Simulation summary

| crystal | space group | system | theory | shortest interatomic distance to Se at the core in charge state +1 [Å] | Löwdin charge on Se at the dislocation core in charge state +1 [e] | core-centre distance of the minimum-energy site, charge +1 [Å] | excess Voronoi volume of its most stable site in the clean dislocation core, for charge state +1 [%] |
|---|---|---|---|---|---|---|---|
| InP | F-43m | substitutional Se on the P site at the P-core 90° Shockley partial, Burgers vector 1/6⟨112⟩, line along ⟨110⟩, glide plane (111), core structure: glide set, with the double-period reconstruction, one defect per 16.7 Å of line | DFT-r2SCAN | 2.73 | -0.21 | 5.0 | 2.6 |
| AlN | P63mc | Se_N at a c-type screw threading dislocation, Burgers vector b = [0001], ξ ∥ [0001], most stable core structure found, defect spacing of 10.0 Å along the dislocation line | DFT-r2SCAN | 2.48 | -0.11 | 1.7 | 24.5 |